ZrSiO4 [F-43m] was studied in r2SCAN, where its formation energy equals -3.2 eV/atom. In the lab, ZrSiO4 (phase not stated) shows a formation enthalpy of -2033 kJ/mol (298 K).